Computed values

* vacuum-separated ZrO₂ (011) slab containing 8 cation planes and constructed from the non-centrosymmetric orthorhombic structure (space group Pca2_1), P ∥ c, 1 NH₃(ads) per face, 38 Å² cell: LDA on r²SCAN+rVV10 geometries (remark: not checked against measurements; includes the effect of the field from its faces' net charge; the bare film is only metastable; it may have no barrier to the lower form; only metastable) ΔE_ads per NH₃ vs. the bare slab (exothermic if negative) -1.445 eV
* freestanding (0001)-oriented film of wurtzite AlN (P63mc, 6 cation layers thick), 2×2 periodicity, ion pairs adsorbed at 4 per 33 Å², OH⁻ on the positive side and H⁺ on the negative side: r²SCAN on r²SCAN+rVV10 geometries (remark: not checked against measurements; unsure, as the film's gap is nearly or fully closed in r2SCAN+rVV10; includes the effect of the field from its faces' net charge; the bare film is only metastable) ΔE_rxn per pair of charges added to the faces (clean-slab reference, H₂O consumed, exothermic if negative) -4.287 eV
* a free-standing (011) film of 8 cation layers cut from polar orthorhombic (Pca21) Hf0.5Zr0.5O2, polar axis c, Hf and Zr in alternate planes, with 4 H2O taken up on each face per 37 Å² cell: PBEsol on r²SCAN+rVV10 geometries (remark: the same calculation in r2SCAN+rVV10 missed its lab check; includes the effect of the field from its faces' net charge; the bare film is only metastable) ΔE_ads per H₂O vs. the bare slab (exothermic if negative) -1.216 eV
* freestanding (101)-oriented tetragonal HfO₂ (P42/nmc) thin film with a thickness of 5 cation layers, indexed with a = 3.6 Å, b = 3.6 Å, c = 5.2 Å, coverage of 2 H₂O per 45 Å² on each surface: LDA on r²SCAN+rVV10 geometries (remark: the same calculation in r2SCAN+rVV10 missed its lab check; the bare film is only metastable; it may have no barrier to the lower form; only metastable) ΔE_ads per H₂O vs. the bare slab (exothermic if negative) -1.881 eV